Compound; Symmetry; System; Theory; Volume [Å³/atom]
PbCd3S3Se; R3m; at 6 GPa; HSE06; 26.0